## B1 aluminum nitride
LDA results
Hill shear modulus: 239.6 GPa
Hill-averaged Young's modulus: 557.8 GPa
elastic stiffness constant C11: 483.5 GPa
elastic stiffness constant C12: 173.3 GPa
elastic stiffness constant C44: 320.7 GPa
highest zone-center phonon frequency of the computed cell: 731.5 1/cm
measured: AlN (P63mc): shear modulus = 131 GPa (ceramic, average over several tests, plate impact tests); AlN (hexagonal, P63mc): Young's modulus = 350 GPa (ceramic, approximate)